When an O atom (bonded to 2 In and 1 Zn; 3.74 Å from the defect) at an O vacancy holding one H (charge -1; as H on metal; the missing O was bonded to 1 Ga and 3 Zn; nearest metals Ga at 1.7 Å, Zn at 1.8 Å, Zn at 2.1 Å, Ga at 3.7 Å and In at 3.7 Å) in a-InGaZnO4 (low density, 4.75 g/cc) is calculated with DFT-r2SCAN (remark: not checked against measurements; a learned potential made the glass; it may ionize in a larger cell; metals trap two of the electrons, and in HSE06 such forms are almost never as stable as charge +1; without the cell's charged background, about 0.2 eV higher per unit of positive charge; with the core hole its sign may differ), the initial-state O 1s core-level binding energy shift relative to the O average in the defect-free film is -0.20 eV and the O 1s binding energy shift without final-state effects, relative to the same atom in the absence of the defect is -0.27 eV.

When Si_i in alpha-quartz silicon(IV) oxide (charge +4, C1 symmetry, local vibrational mode: the only one found about its light atoms, mostly of atoms other than the defect's Si, in a phonon gap) is calculated with HSE06 at r2SCAN's lattice (remark: its lab check passed, but had no case like this; further local modes may be missing), the harmonic vibrational wavenumber is 945 cm^-1.